Simulation summary

At the r²SCAN level, alpha′-InAg3 in Pm-3m, no. 221 shows a lowest optical phonon at the zone centre (negative if imaginary) of 89.57 cm⁻¹.